Simulation summary

- clean (111) facet of Cu, reaction HfCp(NMe2)3 → Hf(C5H5)(NMe2)2* + NMe2* (HfCp(NMe2)3 = (cyclopentadienyl)tris(dimethylamido)hafnium) at a full inhibitor layer of pivalic acid (bound by tBuCOOH → C5H9O2* + ½ H2; 3.4 per nm²), A = 1.48 nm², P = 10 Pa: transition-state theory on r2SCAN+rVV10 (remark: not checked against measurements; a structure isn't fully relaxed; from a constrained structure, not a true saddle; the inhibitors move aside, over an unknown barrier; with estimated vibrations) log10 of the prefactor of the reaction from the adsorbed state in s⁻¹ (250 °C) 9.8, log10 of the rate constant of the reaction from the adsorbed state in s⁻¹ (250 °C) -25.9